Simulation summary

When tetragonal (P42/nmc) HfO2 with Dy on 18.8% of the cation sites and compensating vacancies on 4.69% of the O sites (stress-free, one quasi-random Hf26Dy6O61 cell) is calculated with LDA (remark: the same calculation in r2SCAN+rVV10 missed its lab check; the tetragonal cell is distorted, and is tetragonal only on average; nearer to cubic than to tetragonal), the mean static permittivity (at fixed strain) is 30.5, the lowest principal static permittivity (at fixed strain) is 25.0, the middle principal static permittivity (at fixed strain) is 32.4 and the highest principal static permittivity (at fixed strain) is 34.2.
We ran LAK on r²SCAN geometries on a Zn atom (bonded to 4 O; 3.42 Å from the defect) at an O vacancy holding one H (charge +1; as H on metal; the missing O was bonded to 2 In, 1 Ga and 1 Zn; nearest metals Ga at 2.0 Å, In at 2.3 Å, Zn at 2.3 Å, In at 2.4 Å and Zn at 3.3 Å) in amorphous-phase InGaZnO4 (remark: such values missed their lab check; a learned potential made the glass) and found that its quadrupole coupling C_Q of ⁶⁷Zn is 20.5 MHz.
When the gas-phase reaction between AlH(CH3)2 and atomic H yielding AlH(CH2)(CH3) and H2 by abstraction is calculated with PW6B95-D3(BJ)//ωB97X-D3(BJ), the reaction enthalpy at 298 K is -22.2 kJ/mol.
We ran PBE0-D3(BJ) on the gas-phase reaction As(OMe)3 → As(OMe)2 + OMe (remark: not checked against measurements) and found that its bond dissociation enthalpy at 298 K is 304.7 kJ/mol and its reaction entropy at 298 K and 1 bar is 172 J/(mol K).
We ran r²SCAN on a Si dangling bond (backed by three C) with added F near the interface of nitrided SiO2 on the polar faces of 4H-SiC (0.7 Å into the 4H-SiC from interface 1, the Si face, (0001), of 4H-SiC against nitrided SiO2) (remark: one site in one model; the site was built around H, so may be tight; a lower structure may be missing; not checked against measurements) and found that its binding energy (positive if bound) relative to a free F atom (charge 0 before and after) is 6.59 eV, its binding energy (positive if bound) relative to a free F atom (Fermi level at the VBM of 4H-SiC) is 5.52 eV, its binding energy (positive if bound) relative to a free F atom (Fermi level at mid-gap of 4H-SiC) is 6.59 eV and its binding energy (positive if bound) relative to a free F atom (Fermi level at the CBM of 4H-SiC) is 6.43 eV.
When an O atom (bonded to 1 In and 2 Ga; 3.56 Å from the defect) at an O vacancy (charge 0; the missing O was bonded to 3 In and 1 Ga; nearest metals In at 1.5 Å, In at 1.9 Å, Ga at 2.4 Å, In at 2.8 Å and Zn at 3.2 Å) in amorphous In-Ga-Zn oxide (In:Ga:Zn = 2:1:1) is calculated with r²SCAN (remark: such values missed their lab check; a learned potential made the glass; includes a lasting rearrangement of the glass), the quadrupole coupling C_Q of ¹⁷O is 3.66 MHz and the field-gradient asymmetry η is 0.44.
We ran HSE06-D3//r²SCAN+rVV10 on trifluoroacetylacetone (enol) adsorbed on Si(100)-(2×1), with one OH and one H on each dimer, and every OH on the same side of the row (coverage 0.85 per nm², reacted: 1 of its O on 1 Si, 1 of its C on 1 Si, inserted into a surface bond, and in the surface 1 Si-Si bond opened) (remark: not checked against measurements; other products may be lower) and found that its reactive adsorption energy from the gas (negative if exothermic) is -1.18 eV.
We ran ωB97X-D3(BJ) on gaseous AlFCl (name: chlorofluoroaluminium) and found that its Al-F distance is 1.654 Å, its Al-Cl distance is 2.098 Å and its Cl-Al-F angle is 118 degrees.